formula  symmetry  system  method  remark  result
titanium silicide TiSi2  Fddd, #70  vacant titanium site (Va_Ti), a shortest, b intermediate, c longest  PBEsol + transition-state theory with r²SCAN vibrations  the same calculation in r2SCAN missed its lab check on diffusion in compounds  log₁₀ of the defect's own diffusivity parallel to a (cm²/s, not multiplied by defect concentration) at 300 °C -34.4
Pd2Al3  P-3m1  Pd-Al divacancy  RPBE + transition-state theory with r²SCAN vibrations  the same calculation in r2SCAN missed its lab check on diffusion in compounds; a lower path may exist; an unusually large prefactor, for which the harmonic approximation is untested  log₁₀(D_d / cm² s⁻¹) of the defect itself at 300 °C, perpendicular to the c axis -10.3
Al vacancy on Al-terminated fluorite PtAl2(111)  -  unreconstructed surface, lowest-energy termination  RPBE + transition-state theory with r²SCAN vibrations  the same calculation in r2SCAN missed its lab check on pure metals' adatoms  log10[D_defect (cm²/s)] at T = 300 °C -9.3; base-10 logarithm of the surface mass-transport coefficient δD in cm³ s⁻¹ at 100 °C, stoichiometric material -32.4; base-10 logarithm of the surface mass-transport coefficient δD in cm³ s⁻¹ at 300 °C, stoichiometric material -24.2; base-10 logarithm of the surface mass-transport coefficient δD in cm³ s⁻¹ at 400 °C, stoichiometric material -21.9
Cu-Al compound CuAl  C2/m, #12  native copper interstitial (Cu_i), angle between the a and c axes of 125°  r²SCAN + transition-state theory with r²SCAN vibrations  this method missed its lab check on diffusion in compounds; the path runs obliquely to this direction  log10 D_d ∥ c (defect diffusivity in cm²/s, T = 300 °C) -15.5
the La vacancy on Si-terminated ThSi2-type LaSi2(112)  -  ideal cut, lowest-energy termination  RPBE + transition-state theory with r²SCAN vibrations  the same calculation in r2SCAN missed its lab check on pure metals' adatoms; a lower path may exist; this ideal face wouldn't be stable in equilibrium  log10 D_defect (cm²/s) at 300 °C, ⊥ [-110] -17.0; log10 of the surface mass-transport diffusivity δD (cm³/s) at 100 °C across [-110], stoichiometric crystal -38.2; log10 of the surface mass-transport diffusivity δD (cm³/s) at 300 °C across [-110], stoichiometric crystal -28.3; log10 of the surface mass-transport diffusivity δD (cm³/s) at 400 °C across [-110], stoichiometric crystal -25.5
osmium silicide OsSi  Pm-3m, #221  Os on Si's site paired with one Si vacancy  r²SCAN + transition-state theory with r²SCAN vibrations  this method missed its lab check on diffusion in compounds; uses lower magnetic states in which it wasn't relaxed  log10 D_d (D_d in cm²/s, diffusivity of the defect itself, T = 300 °C) -19.3
Os-Al compound Os2Al3  I4/mmm, #139  native osmium interstitial (Os_i)  PBEsol + transition-state theory with r²SCAN vibrations  the same calculation in r2SCAN missed its lab check on diffusion in compounds; its lowest form is Os on Al's site plus Al interstitial; a lower path may exist; uses lower magnetic states in which it wasn't relaxed  log10 D_d ∥ c (defect diffusivity in cm²/s, T = 300 °C) -9.8
rhodium silicide Rh2Si  Pnma, #62  native silicon interstitial (Si_i)  RPBE + transition-state theory with r²SCAN vibrations  the same calculation in r2SCAN missed its lab check on diffusion in compounds  log10 D_d ∥ c (defect diffusivity in cm²/s, T = 300 °C) -10.2
Al-Lu compound Al3Lu  Pm-3m, #221  vacant lutetium site (Va_Lu)  PBEsol + transition-state theory with r²SCAN vibrations  the same calculation in r2SCAN missed its lab check on diffusion in compounds; a lower path may exist  log10 D_d (D_d in cm²/s, diffusivity of the defect itself, T = 300 °C) -29.8
ZrSi  Cmcm  Zr on Si's site paired with one Si vacancy  RPBE + transition-state theory with r²SCAN vibrations  the same calculation in r2SCAN missed its lab check on diffusion in compounds  log10 D_d ∥ c (defect diffusivity in cm²/s, T = 300 °C) -22.3
Ru-Al compound RuAl  Pm-3m, #221  vacant aluminum site (Va_Al)  r²SCAN + transition-state theory with r²SCAN vibrations  this method missed its lab check on diffusion in compounds; its lowest form is Ru vacancy plus Ru on Al's site; uses lower magnetic states in which it wasn't relaxed  log10 D_d (D_d in cm²/s, diffusivity of the defect itself, T = 300 °C) -25.3
Mo3Si  Pm-3n  interstitial Si  r²SCAN + transition-state theory with an assumed prefactor  this method missed its lab check on diffusion in compounds; its lowest form is Si on Mo's site plus Mo interstitial; a lower path may exist; the path's top is no true saddle, so the barrier is a little low  log10 D_d (D_d in cm²/s, diffusivity of the defect itself, T = 300 °C) -6.9
Si(ads) on the CrB-type LuSi(010) surface (Lu termination)  -  unreconstructed surface, lowest-energy termination  RPBE + transition-state theory with r²SCAN vibrations  the same calculation in r2SCAN missed its lab check on pure metals' adatoms; this ideal face wouldn't be stable in equilibrium  log10 D_defect (cm²/s) at 300 °C, ⊥ [001] -18.4
Al5Mo  R-3c  Mo on Al's site paired with one Al vacancy  RPBE + transition-state theory with r²SCAN vibrations  the same calculation in r2SCAN missed its lab check on diffusion in compounds  log10 D_d ∥ c (defect diffusivity in cm²/s, T = 300 °C) -19.8
Al adatom on Al-terminated L12 Al3Zr(110)  -  unreconstructed surface, lowest-energy termination  RPBE + transition-state theory with r²SCAN vibrations  the same calculation in r2SCAN missed its lab check on pure metals' adatoms  log10 D_defect (cm²/s) at 300 °C, ⊥ [001] -4.8; log10 of the surface mass-transport diffusivity δD (cm³/s) at 100 °C across [001], stoichiometric crystal -19.6; log10 of the surface mass-transport diffusivity δD (cm³/s) at 300 °C across [001], stoichiometric crystal -16.0; log10 of the surface mass-transport diffusivity δD (cm³/s) at 400 °C across [001], stoichiometric crystal -15.0
Y adatom on Al/Y-terminated D019 Al3Y(10-10)  -  unreconstructed surface, lowest-energy termination  PBEsol + transition-state theory with r²SCAN vibrations  the same calculation in r2SCAN missed its lab check on pure metals' adatoms  decimal logarithm of the defect diffusivity in cm²/s for surface migration along [001] at 300 °C -18.8; decimal logarithm of the thickness-weighted surface mass diffusivity δD in cm³/s at 100 °C, [001] direction, in the stoichiometric crystal -53.9; decimal logarithm of the thickness-weighted surface mass diffusivity δD in cm³/s at 300 °C, [001] direction, in the stoichiometric crystal -38.0; decimal logarithm of the thickness-weighted surface mass diffusivity δD in cm³/s at 400 °C, [001] direction, in the stoichiometric crystal -33.6
single Si atom adsorbed on the (001) surface (Hf/Si termination) of C49-structured HfSi2  -  non-reconstructed surface  RPBE + transition-state theory with r²SCAN vibrations  the same calculation in r2SCAN missed its lab check on pure metals' adatoms; a lower path may exist; this ideal face wouldn't be stable in equilibrium  log10 D_defect (cm²/s) at 300 °C, ⊥ [100] -14.4
Al surface vacancy on Al/Li-terminated L1_2-Al3Li(110)  -  lowest-energy surface reconstruction found within the (1×1) cell  RPBE + transition-state theory with r²SCAN vibrations  the same calculation in r2SCAN missed its lab check on pure metals' adatoms; this form of the face wouldn't be stable in equilibrium  decimal logarithm of the defect diffusivity in cm²/s for surface migration along [001] at 300 °C -8.3
Au adatom on Al/Au-terminated fluorite AuAl2(110)  -  non-reconstructed surface  r²SCAN + transition-state theory with r²SCAN vibrations  this method missed its lab check on pure metals' adatoms; may depend on the cell's size; this ideal face wouldn't be stable in equilibrium  decimal logarithm of the defect diffusivity in cm²/s for surface migration along [-110] at 300 °C -8.9
yttrium silicide YSi  Cmcm, #63  Si on Y's site paired with one Y vacancy  RPBE + transition-state theory with r²SCAN vibrations  the same calculation in r2SCAN missed its lab check on diffusion in compounds; a lower path may exist  log10 of the defect diffusion coefficient along the b axis in cm²/s at 300 °C -15.6
titanium silicide Ti5Si3  P6_3/mcm, #193  Si on Ti's site paired with one Ti vacancy  PBEsol + transition-state theory with r²SCAN vibrations  the same calculation in r2SCAN missed its lab check on diffusion in compounds; a lower path may exist  log10 D_d ∥ c (defect diffusivity in cm²/s, T = 300 °C) -17.2
zirconium silicide ZrSi2  Cmcm, #63  native silicon interstitial (Si_i)  RPBE + transition-state theory with r²SCAN vibrations  the same calculation in r2SCAN missed its lab check on diffusion in compounds  log10 D_d ∥ c (defect diffusivity in cm²/s, T = 300 °C) -9.4
Al surface vacancy on Os2Al3-structured Ru2Al3(001) with Al termination  -  unreconstructed surface, lowest-energy termination  r²SCAN + transition-state theory with r²SCAN vibrations  this method missed its lab check on pure metals' adatoms; uses lower magnetic states in which it wasn't relaxed  log10[D_defect (cm²/s)] at T = 300 °C -15.3; base-10 logarithm of the surface mass-transport coefficient δD in cm³ s⁻¹ at 100 °C, stoichiometric material -54.9; base-10 logarithm of the surface mass-transport coefficient δD in cm³ s⁻¹ at 300 °C, stoichiometric material -38.9; base-10 logarithm of the surface mass-transport coefficient δD in cm³ s⁻¹ at 400 °C, stoichiometric material -34.4
the Ca vacancy on Ca-terminated CrB-type CaSi(010)  -  ideal cut, lowest-energy termination  RPBE + transition-state theory with r²SCAN vibrations  the same calculation in r2SCAN missed its lab check on pure metals' adatoms; uses lower magnetic states in which it wasn't relaxed  decimal logarithm of the defect diffusivity in cm²/s for surface migration along [001] at 300 °C -12.5; decimal logarithm of the thickness-weighted surface mass diffusivity δD in cm³/s at 100 °C, [001] direction, in the stoichiometric crystal -35.5; decimal logarithm of the thickness-weighted surface mass diffusivity δD in cm³/s at 300 °C, [001] direction, in the stoichiometric crystal -26.4; decimal logarithm of the thickness-weighted surface mass diffusivity δD in cm³/s at 400 °C, [001] direction, in the stoichiometric crystal -23.8